DFT results

[r²SCAN] BaZrN2 [P4/nmm]: crystal density = 5.83 g/cm^3, decomposition energy ΔEd (compound minus competing phases) = -136 meV/atom, E_coh = 5.86 eV per atom
[r²SCAN] Ba4InSbO8 [Cmmm]: crystal density = 6.54 g/cm^3, decomposition energy ΔEd (compound minus competing phases) = -55 meV/atom, E_coh = 5.12 eV per atom
[r2SCAN+rVV10] NiSi₃P₄ [I4̄2m, No. 121]: crystal density = 3.22 g/cm^3, decomposition energy ΔEd (compound minus competing phases) = -19 meV/atom, E_coh = 4.49 eV per atom
[r²SCAN] KLaTa2O7 [Amm2]: crystal density = 6.46 g/cm^3, decomposition energy ΔEd (compound minus competing phases) = 51 meV/atom, E_coh = 6.89 eV per atom
[r²SCAN] DyAlCO [R-3m], no spin: crystal density = 6.77 g/cm^3
[r²SCAN] SrCu₃Si₂ [C2/m, No. 12]: crystal density = 5.55 g/cm^3, decomposition energy ΔEd (compound minus competing phases) = 54 meV/atom, E_coh = 4.08 eV per atom, density of states at the Fermi level = 0.40 per eV per atom
[r²SCAN] Ti6ON2 [Pnnm]: crystal density = 5.00 g/cm^3, decomposition energy ΔEd (compound minus competing phases) = 9 meV/atom, E_coh = 6.13 eV per atom, density of states at the Fermi level = 0.35 per eV per atom
[r2SCAN+U] Mn₃Sn(PO₄)₄ [Pm, No. 6]: crystal density = 3.84 g/cm^3, decomposition energy ΔEd (compound minus competing phases) = 30 meV/atom
[r²SCAN] Cd₂SnSiN₄ [Pmn2₁, No. 31]: crystal density = 6.53 g/cm^3, decomposition energy ΔEd (compound minus competing phases) = 118 meV/atom, E_coh = 3.91 eV per atom
[r2SCAN+rVV10] Bi3InS6 [P21/m]: crystal density = 6.33 g/cm^3, decomposition energy ΔEd (compound minus competing phases) = 45 meV/atom, E_coh = 3.35 eV per atom
[r²SCAN] FeCoP [Pnma]: crystal density = 7.51 g/cm^3, decomposition energy ΔEd (compound minus competing phases) = -30 meV/atom, E_coh = 4.68 eV per atom
[r²SCAN] SmRh3C [Pm-3m]: crystal density = 10.70 g/cm^3, decomposition energy ΔEd (compound minus competing phases) = 1 meV/atom, density of states at the Fermi level = 0.12 per eV per atom
[r²SCAN] Li₅Ag [C2/m, No. 12]: crystal density = 2.22 g/cm^3, decomposition energy ΔEd (compound minus competing phases) = 4 meV/atom, E_coh = 1.87 eV per atom, density of states at the Fermi level = 0.40 per eV per atom
[r²SCAN] trigonal K₂GeF₆: crystal density = 3.50 g/cm^3, decomposition energy ΔEd (compound minus competing phases) = -67 meV/atom, E_coh = 4.21 eV per atom; vs observed: density = 3.32 g/cm³
[r²SCAN] ABW-type CsFeSiO₄: crystal density = 3.84 g/cm^3, decomposition energy ΔEd (compound minus competing phases) = -27 meV/atom, E_coh = 5.44 eV per atom
[r²SCAN] CaPbTi2O6 [Pmc21]: crystal density = 6.14 g/cm^3, decomposition energy ΔEd (compound minus competing phases) = 21 meV/atom, E_coh = 6.11 eV per atom